Computed values

Q: What does PET-OMAD-S (machine-learned potential) give for neutral Hf on the Y site in tetragonal HfY2P3 (I4/mmm, tetragonal) (30-atom cell, from the pure elements)?
A: The defect formation energy is 0.6 eV.

Q: What does MACE-MPA-0 (machine-learned potential) give for a neutral Pd vacancy in tetragonal PdO (P42/mmc, tetragonal) (32-atom cell, O-rich)?
A: The defect formation energy is 0.2 eV.

Task: estimate the TM result for a neutral Ni vacancy in cubic Ni3Mo (Pm-3n, cubic) (32-atom cell, Ni-rich) (remark: doubtful: it includes the strain energy of another functional's geometry).
Answer: defect formation energy 1.7 eV

Q: What does HSE06 give for a neutral Y vacancy (site 1 of 2) in Y6InTe5 (C2/m) (36-atom cell, from the pure elements) (remark: doubtful: it includes the strain energy of another functional's geometry)?
A: The defect formation energy is 1.2 eV.

Task: estimate the r2SCAN+D3(BJ)+SOC result for a neutral Ge vacancy (5-fold site) in tetragonal AlPt4Sr2Ge3 (P-4m2, tetragonal) (30-atom cell, from the pure elements) (remark: doubtful: it includes the strain energy of another functional's geometry).
Answer: defect formation energy 2.1 eV

Task: estimate the SCAN+rVV10 result for a neutral Zn-on-Na antisite in post-perovskite NaZnF3 (Cmcm) (30-atom cell, from the pure elements) (remark: doubtful: it includes the strain energy of another functional's geometry).
Answer: defect formation energy 4.3 eV

Q: What does r2SCAN+D4 give for a neutral Ba-on-In antisite (site 2 of 3) in Ba2AgZn3In4 (P-4m2) (30-atom cell, from the pure elements) (remark: doubtful)?
A: The defect formation energy is 1.0 eV.

Q: What does WC give for a neutral Se vacancy in rhombohedral ordered MgSe0.5Te0.5 (R3m, rhombohedral) (52-atom cell, from the pure elements) (remark: doubtful: it includes the strain energy of another functional's geometry)?
A: The defect formation energy is 4.1 eV.